Simulation summary

Formula; Case; Theory; Remark; IE of occupied level 6, numbered from the top with degenerate levels merged [eV]; IE of occupied level 7, numbered from the top with degenerate levels merged [eV]; IE of occupied level 8, numbered from the top with degenerate levels merged [eV]
gaseous SeO2; name: selenium dioxide; G0W0@ωB97X-D3(BJ)//ωB97X-D3(BJ); not checked against measurements; 21.1; 30.5; 32.7